Ni4AgAuSn8 (C2/m); MACE-MPA-0 (machine-learned potential); G_VRH: 33.64 GPa; E_Hill: 88.44 GPa; frequency of the highest optical mode at Γ in the computed cell: 188.1 cm^-1; ΔH_mix relative to Ni2AuSn4 (R-3m) and Ni2AgSn4 (R-3m): 0.868 meV/atom; Poisson's ratio (Voigt–Reuss–Hill average): 0.315; polycrystalline longitudinal elastic wave velocity v_l: 3.803 km/s
RbAg3Se2 (P-3m1, trigonal); r²SCAN; a: 5.849 Å; length of lattice vector c: 6.354 Å
TaPt2 (I4/mmm), (110) surface, 7.2 Å film; MACE-MPA-0 (machine-learned potential); E_surf: 1.73 J/m²
ordered Cd0.5Hg0.5S0.5Te0.5 (Pm, monoclinic), neutral Vac_Cd (next to 2 S and 2 Te), 24-atom supercell, elemental reference states; r²SCAN-L (remark: doubtful: it includes the strain energy of another functional's geometry); energy of formation: 2.62 eV